## Sc2Ge2Te5 (space group P-3m1, No. 164)
rVV10 results
directional harmonic mean hole mass ⟨1/m_h*⟩⁻¹: 0.815 m0
VRH shear modulus G: 20.83 GPa
VRH-averaged elastic modulus E: 52.39 GPa
single-crystal elastic constant C11: 74.91 GPa
single-crystal elastic constant C12: 20.26 GPa

## PbHgS2 (space group P3m1, No. 156)
DFT-LDA results
directional harmonic mean hole mass ⟨1/m_h*⟩⁻¹: 0.597 m0

## ordered HfSn0.5Ge0.5O4 (space group Cmmm, No. 65), under biaxial strain of +1% in the (001) plane, other dimensions fixed
GGA-PBE results
directional harmonic mean hole mass ⟨1/m_h*⟩⁻¹: 1.826 m0

## ordered Ge1.5SnSi0.5N4 (space group Pm, No. 6), uniaxial strain ∥ [100]: +2%
GGA-PBEsol results
remark: doubtful
directional harmonic mean hole mass ⟨1/m_h*⟩⁻¹: 1.820 m0

## CuGaAsCl (space group I212121, No. 24)
GGA-PBE results
remark: doubtful: the gap is so narrow that the bands may be inverted
directional harmonic mean hole mass ⟨1/m_h*⟩⁻¹: 0.956 m0

## In2GeHfO7 (space group Cm, No. 8)
GGA-PBE results
remark: doubtful
directional harmonic mean hole mass ⟨1/m_h*⟩⁻¹: 2.381 m0

## BaSrZr2O6 (space group Amm2)
r²SCAN+rVV10 results
remark: doubtful
directional harmonic mean hole mass ⟨1/m_h*⟩⁻¹: 1.337 m0

## half-Heusler HfCoBi
GGA-PBEsol results
directional harmonic mean hole mass ⟨1/m_h*⟩⁻¹: 0.392 m0
VRH shear modulus G: 71.92 GPa
VRH-averaged elastic modulus E: 184.0 GPa
single-crystal elastic constant C11: 265.5 GPa
single-crystal elastic constant C12: 75.35 GPa